First-principles data

formula  space group  system  functional  remark  result
AgAuS4Y2(0001) surface  P-6m2, #187  terminated by half a plane of Ag over S, from the bulk band edges  HSE06  -  ionization potential (IP) 5.62 eV
MoO2F2  Cmcm  -  r2SCAN+rVV10  -  exfoliation energy 23.7 meV Å⁻²; E_exf 73 meV atom⁻¹; IE (monolayer) 9.29 eV; single-layer electron affinity 5.99 eV
inverse spinel CuGa2O4  Imma  (101) surface, ending in half a plane of Cu over Ga, from the bulk band edges  r²SCAN  -  electron affinity 4.22 eV
monoclinic O2Zr  -  Ca on the Zr site neighboring Sc on the Zr site (Ca_{Zr}–Sc_{Zr})  HSE06  the host may rearrange around Ca_Zr–Sc_Zr(0); the host may rearrange around Ca_Zr(0); the host may rearrange around Sc_Zr(+1)  association energy (Fermi level at the host's own trapped hole's level, isolated defects minus complex) 0.68 eV
Ga3AlP4  P-43m  P vacancy, in the growth that favours it most  r2SCAN with HSE06 band edges  further charges may be stable  formation energy at the VBM for charge state +3 1.42 eV; formation energy at the VBM for charge state +2 1.68 eV; formation energy at the VBM for charge state +1 1.89 eV; formation energy at the VBM for charge state 0 3.10 eV; formation energy at the VBM for charge state -1 4.37 eV; formation energy at the VBM for charge state -2 6.43 eV
InAlSe3  Cmc21  -  r2SCAN+rVV10  -  enthalpy of formation -0.84 eV per atom
Bi4Se3S3  Pmc21  F on S's site, site 2b at 0.5 0.45 0.27, in the growth that favours it most  r2SCAN+rVV10 with HSE06 band edges  -  formation energy with the Fermi level at midgap 0.12 eV
Na3NdSc2Te6  C2/m  -  r2SCAN+rVV10  -  shortest Sc–Te distance 2.95 Å; shortest Na–Te distance 3.10 Å; shortest Nd–Te distance 3.14 Å